DFT (r2SCAN) run on Sc3GaN (space group Pm-3m) finished: λep = 0.190, electronic mean free path ℓ at 300 K = 9.145 nm
DFT-PBEsol run on Y2CuAu (space group Fm-3m), at the lattice parameters of Y2CuGa finished: λep = 0.447, electronic mean free path ℓ at 300 K = 5.537 nm
DFT (r2SCAN) run on fluorite-type LuH2 finished: λep = 0.333, electronic mean free path ℓ at 300 K = 9.991 nm
DFT (r2SCAN) run on PtNiCuAl3 (space group P3m1), [1-100] axis strained uniaxially by -2.4% finished: λep = 0.346, electronic mean free path ℓ at 300 K = 15.49 nm
DFT-PBEsol run on NbTa2Mo (space group Fm-3m) (remark: doubtful: two programs disagree under PBEsol) finished: λep = 0.655
DFT-PBEsol run on LaYGaSn (space group Amm2), on the lattice of LaYGaAl finished: λep = 0.409, electronic mean free path ℓ at 300 K = 3.160 nm
DFT (r2SCAN) run on Mo4GeSi7 (space group Pmm2) finished: λep = 0.089, electronic mean free path ℓ at 300 K = 36.34 nm
DFT (r2SCAN) run on Nb3MoCN2 (space group Imm2) finished: λep = 0.910, electronic mean free path ℓ at 300 K = 2.951 nm
DFT (r2SCAN) run on MgPtTe (space group F-43m) finished: λep = 0.226, electronic mean free path ℓ at 300 K = 11.80 nm
DFT (r2SCAN) run on Ba2In3Sn (space group Cm) finished: λep = 0.574, electronic mean free path ℓ at 300 K = 3.584 nm
DFT-PBEsol run on orthorhombic WP2, +6.75% shear deformation between [010] and [100] finished: λep = 0.221, electronic mean free path ℓ at 300 K = 14.77 nm
DFT (r2SCAN) run on MgTi2Ir (space group Fm-3m) finished: λep = 0.687, electronic mean free path ℓ at 300 K = 1.679 nm
DFT (r2SCAN) run on YCu3Zn2 (space group Cmmm) finished: λep = 0.447, electronic mean free path ℓ at 300 K = 7.100 nm
DFT (r2SCAN) run on NiAu7 (space group Fm-3m) finished: λep = 0.163, electronic mean free path ℓ at 300 K = 25.41 nm
DFT-PBEsol run on VWCu2 (space group Cmmm), at the lattice parameters of VWIr2 finished: λep = 0.794, electronic mean free path ℓ at 300 K = 2.711 nm
DFT (r2SCAN) run on La3AlO (space group Pm-3m), +3.38% shear deformation between [110] and [001] finished: λep = 0.317, electronic mean free path ℓ at 300 K = 7.916 nm